Simulation summary

crystal	symmetry	system	theory	remark	isotropic ⁹¹Zr hyperfine coupling a [MHz]
m-zirconia	-	Cl_O-Al_Zr associate, charge -1, spin 1/2, on the O site with 3 Zr at a mean 2.09 Å, about C1 symmetry, nucleus: Zr with 7 O at 2.05 to 2.31 Å, 5.65 Å from the atom with the most spin	HSE06	hardly checked against measurements for such a metal; much of the isotropic part may be the PAW potential's error; the isotropic part is numerically unsure by about 3 MHz; the orbital term is left out, and may be large; the isotropic part lacks core polarization	-6.38
HZO	Pc	Va_O-Sc_Hf associate, polar orthorhombic phase, Hf and Zr in alternate (001) planes, charge +2, spin 1/2, on the O site with 2 Hf and 1 Zr at a mean 2.11 Å, about C1 symmetry, nucleus: Zr with 7 O at 2.09 to 2.22 Å, 2.17 Å from the atom with the most spin	HSE06	the isotropic part is numerically unsure by about 3 MHz; the isotropic part lacks core polarization	12.1